Calculated properties

DFT-r2SCAN run on a-In-Ga-O (cation ratio In:Ga = 3:1), O atom (bonded to 2 In and 2 Ga; 3.24 Å from the defect) at an O vacancy holding one H (charge +1; as H on metal; the missing O was bonded to 3 In and 1 Ga; nearest metals In at 2.1 Å, Ga at 2.2 Å, In at 2.2 Å, In at 2.5 Å and In at 3.4 Å) (remark: such values missed their lab check; a learned potential made the glass) finished: ¹⁷O quadrupole coupling constant (C_Q) = 1.01 MHz, asymmetry parameter of the nuclear quadrupole interaction = 0.62
HSE06 on r²SCAN geometries run on amorphous multicomponent oxide with In, Ga and Zn cations in a mole ratio of 2:3:1, O atom (bonded to 2 Ga and 1 Zn; 2.92 Å from the defect) at interstitial H (charge -1; as H on metal; nearest metals Zn at 1.6 Å, Zn at 1.8 Å, In at 2.6 Å, Ga at 3.1 Å and Ga at 3.4 Å) (remark: such values missed their lab check; a learned potential made the glass; usually not the lowest form at this charge; includes a lasting rearrangement of the glass) finished: ¹⁷O quadrupole coupling constant (C_Q) = 3.73 MHz